Crystal, System, Method, Remark, Result
(O2)_i in amorphous In–Ga–Zn–O (In:Ga:Zn = 4:2:3), "at a site beside a void where it rests at charge 0 as a triplet O2 molecule, with O bonded to no metal, and O bonded to no metal", HISS, "a learned potential made the glass; not checked against measurements, and a related check on crystals missed; one site in one model", transition level below conduction band (0/-2) 1.28 eV; transition level below conduction band (0/-1) 1.64 eV; transition level below conduction band (-1/-2) 0.91 eV
interstitial hydrogen in low-density amorphous InGaZnO4 (5.53 g/cm³), mean over sites, r²SCAN, a learned potential made the glass; not checked against measurements; the RPA puts such levels lower in energy, "transition level below conduction band (+1/-1, counting only the hydride at -1) -0.87 eV"
N_O defect in a-In-Ga-O (In/Ga = 1/2), "at an O site originally bonded to Ga at 1.88 Å, Ga at 1.91 Å, Ga at 1.95 Å", DD-PBE0, "a learned potential made the glass; not checked against measurements, and a related check on crystals missed; one site in one model", transition level below conduction band (+1/-1) 1.55 eV; transition level above valence band (+1/-1) 2.45 eV
N_O defect in a-In-Zn-O (In/Zn = 2/1), "at an O site originally bonded to In at 2.05 Å, In at 2.10 Å, In at 2.20 Å, In at 2.34 Å", HSE06 (relaxed in HSE06), "a learned potential made the glass; not checked against measurements, and a related check on crystals missed; one site in one model", transition level below conduction band (+1/0) -0.45 eV; transition level below conduction band (0/-1) -0.06 eV; transition level above valence band (+1/-1) 2.25 eV; transition level above valence band (+1/0) 2.45 eV; transition level above valence band (0/-1) 2.05 eV
O at an interstitial site in amorphous In-Ga oxide (In:Ga = 1:1 at. ratio), "at a site where it rests at charge 0 as a peroxide ion, with O bonded to Ga at 1.92 Å, In at 2.27 Å, and O bonded to Ga at 1.91 Å, Ga at 2.05 Å", r²SCAN, "a learned potential made the glass; not checked against measurements, and a related check on crystals missed; a single hole may be bound too weakly; one site in one model", transition level below conduction band (0/-1) 0.25 eV; transition level below conduction band (-1/-2) 0.80 eV; transition level above valence band (0/-1) 1.35 eV; transition level above valence band (-1/-2) 0.80 eV
N_O in amorphous In-Ga-Zn-O (In:Ga:Zn = 3:2:1), "at an O site originally bonded to Ga at 1.88 Å, Ga at 1.89 Å, In at 2.25 Å, In at 2.29 Å", HSE, "a learned potential made the glass; not checked against measurements, and a related check on crystals missed; a single hole may be bound too weakly; one site in one model", transition level below conduction band (+1/0) 0.63 eV; transition level below conduction band (0/-1) 1.01 eV; transition level above valence band (+1/0) 1.75 eV; transition level above valence band (0/-1) 1.38 eV
N_O in amorphous In-Ga-Zn-O (In:Ga:Zn = 2:1:3), mean over sites, HSE, "a learned potential made the glass; not checked against measurements, and a related check on crystals missed; a single hole may be bound too weakly", transition level below conduction band (+1/0) 0.54 eV; transition level below conduction band (0/-1) 0.60 eV; transition level above valence band (+1/0) 1.65 eV; transition level above valence band (0/-1) 1.58 eV
O at an interstitial site in amorphous In-Zn oxide (In:Zn = 5:1 at. ratio), "at a site where it rests at charge 0 as a peroxide ion, with O bonded to Zn at 2.05 Å, In at 2.30 Å, In at 2.37 Å, and O bonded to In at 2.12 Å, In at 2.23 Å, In at 2.39 Å", HSE, "a learned potential made the glass; not checked against measurements, and a related check on crystals missed; a single hole may be bound too weakly; one site in one model; includes a lasting rearrangement of the glass", transition level below conduction band (0/-1) 0.85 eV; transition level below conduction band (-1/-2) 0.21 eV; transition level above valence band (0/-1) 1.06 eV; transition level above valence band (-1/-2) 1.70 eV
self-trapped hole center in the peroxide configuration (q = +2) in amorphous In-Ga-Zn oxide (1:1:4 cation ratio), "on atoms within a few Å of an O site at the top of the valence band, originally bonded to Zn at 1.93 Å, Zn at 1.98 Å, Zn at 2.00 Å, Zn at 2.04 Å", HISS, "a learned potential made the glass; not checked against measurements, and a related check on crystals missed; one site in one model", transition level below conduction band (+2/0) 2.26 eV; transition level above valence band (+2/0) 1.05 eV
(O2)_i in amorphous In–Ga–Zn–O (In:Ga:Zn = 1:4:1), "at a site beside a void where it rests at charge 0 as a triplet O2 molecule, with O bonded to no metal, and O bonded to no metal", HISS, "a learned potential made the glass; not checked against measurements, and a related check on crystals missed; one site in one model", transition level below conduction band (0/-2) 0.65 eV; transition level below conduction band (0/-1) 0.60 eV; transition level below conduction band (-1/-2) 0.71 eV
H interstitial in 5:1:6 (In:Ga:Zn) amorphous In-Ga-Zn oxide, 162-atom sample no. 3, HSE, a learned potential made the glass; not checked against measurements; the RPA puts such levels lower in energy, "transition level below conduction band (+1/-1, between each charge's most stable site, counting only the hydride at -1) -1.09 eV; transition level below conduction band (+1/-1, between each charge's most stable site) -0.73 eV"
self-trapped hole center in the peroxide configuration (q = +2) in amorphous In-Ga-Zn oxide (3:1:2 cation ratio), "on atoms within a few Å of an O site at the top of the valence band, originally bonded to Ga at 1.97 Å, Zn at 1.97 Å, Zn at 2.01 Å, Zn at 2.03 Å", DD-PBE0, "a learned potential made the glass; not checked against measurements, and a related check on crystals missed; one site in one model", transition level below conduction band (+2/0) 1.70 eV; transition level above valence band (+2/0) 1.31 eV
single In-for-B substitution adjacent to adsorbed atomic hydrogen in a monolayer of hexagonal BN in vacuum, -, r2SCAN+rVV10 with spin–orbit coupling, the conduction band edge is a weakly bound state; such values missed their lab check, transition level below conduction band (+1/0) 5.72 eV; transition level below conduction band (0/-1) 2.75 eV
F on O's site in amorphous In-Zn oxide (In:Zn = 1:2), "at an O site originally bonded to Zn at 1.95 Å, Zn at 1.98 Å, In at 2.17 Å, In at 2.28 Å", HSE06 (relaxed in HSE06), a learned potential made the glass; not checked against measurements; one site in one model, transition level below conduction band (+1/-1) -1.21 eV